compound  symmetry  case  method  remark  result  experiment
YRhIn2  Cmcm  +1.6% biaxial strain in the (100) plane  r²SCAN  -  lowest zone-center optical phonon frequency (negative if imaginary) 80.62 1/cm  -
In2Al2N3As  Pm  -1% biaxial strain in the (001) plane  r²SCAN  without LO-TO splitting  top zone-centre optical mode 652 1/cm  -
orthorhombic NaCd₂GaSe₂S₂  Fmm2  -  HSE06  -  theoretical energy gap 2.4 eV  -
cubic Sr₂AgAs  Fm-3m  -  BEEF-vdW  -  mean atomic volume 29 Å³ per atom  -
tetragonal RbMgAgTe₂  I-4m2  +0.5% [001] uniaxial strain  PBEsol  -  energy difference ΔE with respect to the unstrained lattice 0.073 meV atom⁻¹; applied uniaxial stress (σ > 0 for tension) 0.151 GPa  -
rhombohedral MgCN₂ (magnesium cyanamide)  R-3m  -  HSE06  -  formation energy -0.6 eV per atom  formation enthalpy = -252.3 kJ/mol
Ga3AlN2P2  P3m1  -  PET-OMat-S (machine-learned potential)  -  lowest zone-center optical phonon frequency (negative if imaginary) 62.61 1/cm  -
CSe  Pnma  -  r²SCAN+rVV10  -  theoretical energy gap 2.6 eV  -
trigonal Cd₅HgS₄Se₂  P3m1  -  PBEsol  -  theoretical energy gap 0.4 eV  -
tetragonal In₅AlP₆  P-4m2  -  revTPSS  doubtful: it includes the strain energy of another functional's geometry  formation energy -0.2 eV per atom  -
monoclinic Sr₂Ca₄TeSe₄S  C2  -  r²SCAN  -  direction-averaged hole mass mh (harmonic mean) 0.486 m0; maximum phonon frequency at Γ (simulation cell) 229.4 1/cm; excess enthalpy over a mechanical mixture of C2 Sr₂Ca₄TeSe₅ and C2 Sr₂Ca₄TeS₅ 1.949 meV atom⁻¹  -
trigonal Cd₄SSeTe₂  P3m1  -  PET-MAD-S 1.6 (machine-learned potential)  -  polycrystalline shear modulus in the Voigt-Reuss-Hill approximation 14.79 GPa; modulus of elasticity (Hill average) 39.89 GPa; C11 65.15 GPa; C12 35.26 GPa; C13 30.76 GPa; C33 72.29 GPa  -